strontium magnesium tantalate (P-3m1, no. 164) | HSE | magnetic moment: 0.00 μB per atom
Li<sub>2</sub>CuAl (F-43m, no. 216) | r²SCAN | magnetic moment: 0.00 μB per atom
Sr<sub>24</sub>TaNb<sub>15</sub>O<sub>64</sub> (R3m, no. 160) | r²SCAN | magnetic moment: 0.00 μB per atom
Sr11Ag4In9 (Cmmm) | r²SCAN | magnetic moment: 0.00 μB per atom
CrBe<sub>8</sub>Sn<sub>4</sub>Si<sub>3</sub>P<sub>16</sub> (I-4, no. 82) | r²SCAN (remark: the magnetic order is undecided) | magnetic moment: 0.06 μB per atom
Ce<sub>2</sub>Ni<sub>21</sub>B<sub>6</sub> (Fm-3m, no. 225) | r²SCAN | magnetic moment: 0.00 μB per atom
HfRh<sub>2</sub>Au (P4/mmm, no. 123) | r²SCAN (remark: the magnetic order is undecided) | magnetic moment: 0.10 μB per atom
Be16OSe8S7 (I-42m) | r2SCANh | magnetic moment: 0.00 μB per atom
LaAl<sub>3</sub>Ge<sub>3</sub> (R-3, no. 148) | r2SCAN+rVV10 | magnetic moment: 0.00 μB per atom
Sm<sub>2</sub>HgO<sub>4</sub> (C2/m, no. 12) | r²SCAN (remark: 4f moments left out) | magnetic moment: 0.00 μB per atom
YNi<sub>2</sub>Al<sub>3</sub> (Cmcm, no. 63) | r²SCAN | magnetic moment: 0.00 μB per atom
ScFe2BC (Cmcm) | r²SCAN | magnetic moment: 0.00 μB per atom
YSn2 (Cmcm) | GGA-PBEsol | magnetic moment: 0.00 μB per atom
Fe2NiB (I-4) | r²SCAN | magnetic moment: 1.38 μB per atom
Be<sub>2</sub>Ge<sub>2</sub>As<sub>3</sub>P (C2, no. 5) | r²SCAN | magnetic moment: 0.00 μB per atom
PrCd<sub>3</sub>P<sub>3</sub> (P6<sub>3</sub>/mmc, no. 194) | r2SCAN+rVV10 (remark: 4f moments left out) | magnetic moment: 0.00 μB per atom